Calculations on a two-dimensional crystal of HfSn4S9Se in Cm, No. 8 (2-layer stack) with r2SCAN+D3(BJ) yield a VBM depth below vacuum of 6.51 eV.
With PBEsol, we obtain for a neutral germanium-site vacancy (site 3 of 4) in Ge2Si3C2 in Cm, No. 8 (42-atom supercell) a near-Fermi-level density of states (DOS, window half-width ≈ 0.4 eV) of 0.254 states/eV per atom.